First-principles data

r2SCAN meta-GGA gives a neutral C vacancy (site 2 of 3) in Ti6C5F (C2/m) (36-atom cell) a DOS within ~0.4 eV of E$_{F}$ of 0.340 states/eV per atom. vdW-DF-C09 predicts that Ti substituting for Hf (next to 2 S and 4 Se) in a sheet of Hf2Zr3S7Se3 (1 in 4) has an electron affinity (EA) of 5.41 eV. HISS predicts that AuFe$_{4}$Zr (F$\bar{4}$3m, No. 216) (remark: doubtful: the cells may be in different spin or electronic states, so their differences needn't come from the stated change) has a net spin magnetic moment per cell of 41.12 Bohr magnetons and a maximum local spin moment of 3.037 Bohr magnetons. PBEsol+DMFT predicts that the (11$\bar{2}$0) AlCoRhRu surface (P3m1, No. 156) (4.1 Å thick layer) has a largest long-lived d-shell local moment in the paramagnetic state of 1.630 Bohr magnetons, a maximum equal-time d-shell moment of 1.931 Bohr magnetons and a mass enhancement m*/m of 3.230. r2SCAN meta-GGA gives the point defect H$_{\mathrm{i}}^{0}$ in vanadium(V) oxide (V$_{2}$O$_{5}$) (Cc, No. 9) (28-atom simulation cell, V-rich chemical potentials) a defect formation energy of -0.74 eV. DFT (PBEsol) gives Pt$_{8}$Ge (I4/mmm, No. 139) (remark: without LO-TO splitting) a highest Γ-point phonon frequency of 177 cm^-1. DFT (PBEsol) predicts that In$_{2}$CuSb$_{2}$ (P2$_{1}$/c, No. 14) has a V/N of 23.5 Å^3/atom. DFT (PBEsol) gives the (110) GaNi$_{2}$Mg surface (P4/mmm, No. 123) (8.3 Å thick layer) a calculated E$_{gap}$ of 0.00 eV. r2SCAN+SOC predicts that La2Rh4GaAs3 (C222) has a DOS within ~0.4 eV of E$_{F}$ of 0.624 states/eV per atom. r2SCAN meta-GGA predicts that the point defect Co$_{\mathrm{V}}$ in vanadium (V) (Im$\bar{3}$m, No. 229) (6.25% Co substitution) has a DOS within ~0.4 eV of E$_{F}$ of 1.384 states/eV per atom. HSE06 hybrid DFT gives the point defect Sb$_{\mathrm{Al}}^{0}$ (site 2 of 2) in ordered Ga$_{0.25}$Al$_{0.75}$Sb (Pmm2, No. 25) (32-atom simulation cell, with respect to the elemental phases) (remark: doubtful: it includes the strain energy of another functional's geometry) a defect formation energy of 2.14 eV. TM gives distrontium cuprate (Sr$_{2}$CuO$_{3}$) (Immm, No. 71) a DOS within ~0.4 eV of E$_{F}$ of 0.129 states/eV per atom. DD-RSH-CAM+SOC gives the point defect Se$_{\mathrm{S}}$ in Hg$_{3}$STe$_{2}$ (C2, No. 5) (11.1% Se substitution) (remark: doubtful: the step to a band edge, which was taken from another method's bands, may not hold here) a calculated width of the largest electronic gap close to E$_{F}$ of 1.513 eV and a calculated electronic gap between occupied and empty levels of 1.513 eV. DFT-LDA gives the (10$\bar{1}$0) Al$_{3}$IrRu$_{2}$Sc$_{3}$ surface (P$\bar{6}$2m, No. 189) (11.7 Å thick layer) a DOS within ~0.2 eV of E$_{F}$ of 0.464 states/eV per atom. DFT-LDA gives Nb$_{3}$K$_{2}$RbO$_{9}$ (P3m1, No. 156) an average electron effective mass of 0.97 mₑ. r2SCAN+rVV10 predicts that Sn3O4 (P21/c) has an a-axis lattice constant of 8.144 Å, a lattice parameter b of 4.843 Å and a lattice parameter c of 5.751 Å. DFT-LDA predicts that ordered SrSi$_{0.5}$Ge$_{0.5}$S$_{3}$ (Fm$\bar{3}$m, No. 225) has a calculated E$_{gap}$ of 0.00 eV. DFT (PBEsol) predicts that the (11$\bar{2}$0) MgCa$_{2}$O$_{3}$ surface (P$\bar{3}$m1, No. 164) (9.7 Å thick layer) has an ionization potential of 3.92 eV. PET-OMat-S (machine-learned potential) gives the (010) surface of Sr2IrGa2 (C2/m) (6.5 Å film) a specific surface energy of 0.68 J m-2. DFT (PBEsol) predicts that the (110) GaNiO$_{3}$ surface (R$\bar{3}$, No. 148) (8.0 Å thick layer) has a specific surface energy of 1.58 J m-2. r2SCAN meta-GGA predicts that N substituting for O in Ag3CuO2 (R-3m) (1 in 8) has an a-axis lattice constant of 6.912 Å, a lattice parameter c of 7.150 Å, a mean shortest interatomic distance from the doping site of 1.777 Å and a relative change in mean atomic volume of -0.864 %. HSE06 hybrid DFT gives a neutral Sb-on-P antisite in Al4PAsSb2 (R3m) (32-atom cell) a calculated width of the largest electronic gap close to E$_{F}$ of 1.046 eV and a calculated electronic gap between occupied and empty levels of 1.046 eV. r2SCAN+rVV10 predicts that the (001) Al$_{2}$NiLu surface (Cmcm, No. 63) (6.8 Å thick layer) has a specific surface energy of 2.14 J m-2. DFT (PBEsol) gives TlAuSb (Pna2$_{1}$, No. 33) a DOS within ~0.4 eV of E$_{F}$ of 0.311 states/eV per atom.